Task: estimate the DFT-LDA result for substitutional Bi on the Te site (BiTe) (next to 1 Li, 2 Sc and 1 Te) in LiScTe4 (P21/c, no. 14) (on 1 of 16 sublattice sites) (remark: doubtful).
Answer: total magnetic moment per cell 0.001 Bohr magnetons and maximum spin magnetic moment on a single atom 0.000 Bohr magnetons